First-principles data

HSE06 predicts that α-cristobalite-like carbon dioxide (space group #92) has a calculated smallest direct gap of 9.077 eV. LDA predicts that the SnSeS(110) surface (space group #74) (5.4 Å thick) has a calculated smallest direct gap of 0.844 eV. RPBE gives Na3ScCl6 (space group #14) a calculated smallest direct gap of 4.023 eV. PBEsol predicts that the Al3NPSb(010) surface (space group #8) (7.3 Å thick) has a calculated smallest direct gap of 0.988 eV. AM05 gives scandium aluminate (space group #161) a calculated smallest direct gap of 4.758 eV. PBEsol gives a (11-20) thin film of gallium phosphide (ca. 8 Å thick, outermost phosphorus exchanged for antimony) a calculated smallest direct gap of 1.396 eV. PBEsol gives a 2D form of indium monosulfide (space group #194) (4-layer) a calculated smallest direct gap of 1.009 eV. In the lab, bulk InS (β, orthorhombic) shows a smallest direct gap of 2.58 eV. PBEsol+D3 predicts that the CsLuS2(11-20) surface (space group #194) (5.9 Å thick) has a calculated smallest direct gap of 1.799 eV.